DFT results

DFT (PBEsol) run on zinc-blende SiC, In_Si, 1 in 16 finished: substitution energy = 4.26 eV
DFT (PBE) run on cristobalite-type BPO₄, Ge_P, 1 in 5 finished: lattice constant a = 4.477 Å, lattice constant c = 6.823 Å, mean distance from the doped site to its 4 nearest neighbours = 1.760 Å, change in volume per atom = 3.393 %
DFT (PBE) run on hexagonal HfN(101̄0) [P6₃/mmc], 10.8 Å film (remark: doubtful: it includes the strain energy of another functional's geometry) finished: surface energy = 2.21 J/m2
DFT (PBEsol) run on rhombohedral ScInGa₂O₆ [R3] finished: electron effective mass = 0.29 m_e